Computed values

the oxygen monovacancy in the near-interface region of nitrogen-incorporated SiO2 on the 4H-SiC polar faces (2.1 Å into the amorphous SiO2 from interface 1, the Si face, (0001), of 4H-SiC against nitrided SiO2, total charge 0, reaction: Si-Si + HF → Si-F + H-Si) was studied in r²SCAN+rVV10 (remark: one path at one site in one model; an end point may not be fully relaxed; not checked against measurements), where its energy of the reaction-path starting point relative to the neutral site and HF at infinite separation equals -0.51 eV, its transition-state energy relative to the isolated neutral site and gas-phase HF equals 0.30 eV and its energy change from the isolated neutral site and gaseous HF to the final state equals -2.98 eV.
diffusion of the pair of substitutional Ru and a vacancy on Ti sites along the (011) twin boundary in C54 TiSi2 (with a the shortest axis and c the longest) was studied in RPBE (remark: not checked against measurements), where its migration energy along [01-1] equals 3.79 eV.
Cd-doped SrHfO3 perovskite (1 Cd replacing Sr per 8 f.u.) (fully optimized at 0 GPa, space group P-4m2, pseudocubic axes chosen so that a ≤ b ≤ c) was studied in r²SCAN+rVV10 (remark: this method missed its lab check), where its soft-mode frequency ω_s in the a direction equals 55 cm⁻¹, its b-axis soft-mode frequency equals 55 cm⁻¹, its wavenumber of the soft transverse optical phonon polarised along c equals 55 cm⁻¹, its proportion of the ionic dielectric response along a arising from the soft phonon equals 0.10, its relative contribution of the soft mode to the lattice dielectric constant along b equals 0.10 and its fraction of the c-axis ionic permittivity due to the soft mode equals 0.41.
an interstitial N2 in amorphous InGaZnO_x (In:Ga:Zn = 2:1:2) (mean over sites beside voids) was studied in HISS + transition-state theory with r²SCAN prefactors (remark: a learned potential made the glass; not checked against measurements; a lower hop is often missed; one hop doesn't show how mobile it is), where its log10 of the hop frequency (s⁻¹) of N2 over its lowest migration barrier at 100 °C, q = 0 equals -4.4, its log10 of the hop frequency (s⁻¹) of N2 over its lowest migration barrier at 250 °C, q = 0 equals 0.3 and its log10 of the hop frequency (s⁻¹) of N2 over its lowest migration barrier at 400 °C, q = 0 equals 3.0.
Within harmonic transition-state theory on r²SCAN+rVV10//rev-vdW-DF2, the elementary step Si3H8* → SiH3SiH2* + SiH3* on the Si-terminated tetragonal WSi2(112) slab bearing 8.0 Cl per nm² (A = 1.24 nm²) (remark: the same calculation in rev-vdW-DF2 missed its lab check on clean surfaces' barriers; the surface itself rearranges; the layer rearranges into a lower form than its reference; the layer has a lower arrangement that the search missed; counts from the reactant's rearranged layer; the top may be too high, as its layer is in a higher form than the reactant's; may include a further rebuilding of the surface) is found to have a log10 of the forward rate constant in s⁻¹ at 200 °C of -12.1, a log10 of the forward rate constant in s⁻¹ at 300 °C of -8.1 and a log10 of the forward rate constant in s⁻¹ at 400 °C of -5.4.
Within LC-ωPBE-D3(BJ)/SMD//B3LYP-D4, the aqueous oxidation of the Al-As bond of AlCl2(H2O)-AsH2 (a cluster model of AlAs) by H2O2 (3 further explicit waters, etchant at 1 mol/L, multistep oxidation) (remark: this method missed its lab check; includes the metal's uptake of water; the metal may hold too few waters) is found to have a Gibbs free energy of association of the separated reactants into the reactant complex at 25 °C of -0.5 kJ/mol, a Gibbs energy at 25 °C of the hydrogen-transfer transition state TS1 with respect to the infinitely separated reactants of 29.6 kJ/mol, a ΔG_INT1 vs. separate reactants (bond unbroken, no new ligand other than H2O on the metal, 25 °C) of -53.6 kJ/mol, a ΔG‡(TS2) with respect to the separated reactants for Al–O bond formation at 25 °C of -18.4 kJ/mol, a ΔG(IM2) relative to isolated reactants (bond unbroken, new metal-bound group other than H₂O, T = 25 °C) of -41.5 kJ/mol and a free energy of the third transition state (2 hydrogen transfers) relative to the isolated reactants at 25 °C of -15.3 kJ/mol.
Within DFT (r2SCAN), a (100)-oriented surface of NiSi2 (nickel disilicide) in No. 225 (fluorite-type structure, 16.2 Å slab relaxed in a 1×1 cell, cut between atomic planes 1.35 Å apart, Si-terminated on one side and Ni-terminated on the other) is found to have a work function φ (on the side cut with Si outermost) of 4.89 eV and a work function φ (on the side cut with Ni outermost) of 4.16 eV.
Within DFT (PBEsol), Sb_Au at the 60° 1/2⟨110⟩ dislocation in Au (gold) in No. 225 (b = 1/2⟨110⟩, ξ ∥ ⟨110⟩, (111) glide plane, defect repeated periodically every 8.7 Å along the line) (remark: the same calculation in r2SCAN missed its lab check in other metals) is found to have a binding energy to the dislocation (positive = attractive) of 0.35 eV.
Within rev-vdW-DF2, a chemisorbed O atom on cyclopentadienyl-modified Ir(111) (1.2 ligands/nm²) (A = 1.61 nm²) is found to have a nearest surface Ir distance from adsorbate O of 2.05 Å.
The Al-Ge pair (Al_La–Ge_La) in hexagonal lanthana in No. 164 (charge 0, spin 1/2, about C1 symmetry, nucleus: O with 1 Ge at 1.83 Å, 1 Al at 1.86 Å and 2 La at 2.63 to 2.64 Å, 1.83 Å from the atom with the most spin) was studied in PBEsol on HSE06 geometries (remark: this charge is never the stable one), where its isotropic ¹⁷O hyperfine constant A_iso equals -56.3 MHz, its anisotropic ¹⁷O hyperfine coupling constant b (A∥ = a + 2b) equals -12.2 MHz, its ¹⁷O quadrupole coupling constant equals -4.67 MHz and its spin-up minus spin-down electron count in the atom's Voronoi cell equals 0.078 electrons.
The Y-Y pair (Y_Hf–Y_Hf) in monoclinic hafnia (charge -1, spin 1/2, about C1 symmetry, nucleus: O with 1 Hf at 2.09 Å and 2 Y at 2.26 to 2.33 Å, with the most spin) was studied in hybrid DFT (HSE06) (remark: a lower, rearranged state exists), where its oxygen-17 hyperfine interaction tensor eigenvalue closest to zero equals 80.6 MHz, its intermediate-magnitude principal value of the ¹⁷O hyperfine tensor equals 80.8 MHz, its largest-magnitude principal value of the ¹⁷O hyperfine tensor equals -285 MHz and its core-polarisation term of the isotropic ¹⁷O HFCC equals 103 MHz.
The Y-Y pair (Y_Zr–Y_Zr) in ordered Hf0.5Zr0.5O2 in No. 7 (polar orthorhombic phase, Hf and Zr in alternate (001) planes, charge -1, spin 1/2, about C1 symmetry, nucleus: Zr with 7 O at 1.98 to 2.27 Å, 3.09 Å from the atom with the most spin) was studied in PBEsol on HSE06 geometries (remark: this charge is never the stable one; the isotropic part is numerically unsure by about 3 MHz; the isotropic part lacks core polarization), where its isotropic component of the ⁹¹Zr hyperfine tensor equals 2.75 MHz.